Formula  Space group  System  Functional  Remark  Result
cassiterite (tin dioxide)  -  Fe_Sn center, total magnetization (μB): 4 for q = 0, 5 for q = -1  r²SCAN + one-dimensional multiphonon theory with HSE06 coupling  other routes probably dominate; such values missed their lab check badly, and real capture can be far faster  σ_n(T = 300 K) for direct multiphonon capture of an electron at a defect of charge 0 4.7e-19 cm²; direct non-radiative multiphonon capture cross-section for holes at 300 K, defect initially in charge state -1 2.8e-17 cm²
α-alumina  R-3c  N_O center, total magnetization (μB): 0 for q = +1, 1 for q = 0  HISS + one-dimensional multiphonon theory with HSE06 coupling  the spin is unsure; a lower electronic state was found; one vibration describes it poorly; such values missed their lab check badly, and real capture can be far faster  direct non-radiative multiphonon capture cross-section for holes at 300 K, defect initially in charge state 0 2.7e-15 cm²
3C-silicon carbide  F-43m  B_C center, total magnetization (μB): 1 for q = 0, 0 for q = -1  HSE06 + one-dimensional multiphonon theory  the carrier changes its orbital on the way; from an extrapolated curve; near or past the s-wave limit, so it only shows fast capture; such values missed their lab check badly, and real capture can be far faster  direct non-radiative multiphonon capture cross-section for holes at 300 K, defect initially in charge state -1 1.1e-13 cm²; direct non-radiative multiphonon capture cross-section for holes at 150 K, defect initially in charge state -1 2.1e-13 cm²; direct non-radiative multiphonon capture cross-section for holes at 450 K, defect initially in charge state -1 8.4e-14 cm²; nonradiative hole capture coefficient at 300 K, direct multiphonon emission, for a centre initially in charge state -1 9.9e-07 cm³/s; thermal activation energy of σ_p near 300 K, hole capture by the defect in charge state -1 -0.02 eV
diamond cubic silicon  -  C_i-F_i pair, total magnetization (μB): 1 for q = 0, 0 for q = -1  HSE06 + one-dimensional multiphonon theory  other routes probably dominate; such values missed their lab check badly, and real capture can be far faster  σ_n(T = 300 K) for direct multiphonon capture of an electron at a defect of charge 0 1.1e-16 cm²; σ_n(T = 150 K) for direct multiphonon capture of an electron at a defect of charge 0 4.7e-17 cm²; σ_n(T = 450 K) for direct multiphonon capture of an electron at a defect of charge 0 2.5e-16 cm²; nonradiative electron capture coefficient at 300 K, direct multiphonon emission, for a center initially in charge state 0 2.3e-09 cm³/s; thermal activation energy of σ_n near 300 K, electron capture at q = 0 0.05 eV